Calculated properties

r2SCAN shifted to the HSE06 gap run on orthorhombic H4RaZn (Pnma, No. 62) finished: zero-frequency electronic refractive index = 1.95, electronic contribution to the dielectric constant = 3.80, index of refraction at 589 nm = 2.01, long-wavelength refractive-index anisotropy = 0.021, birefringence Δn at 589 nm = 0.024, νd = 21
r²SCAN run on RhHf3S6 (R-3) finished: resistivity–mean free path product along the worst axis = 83.5 ×10⁻¹⁶ Ω m²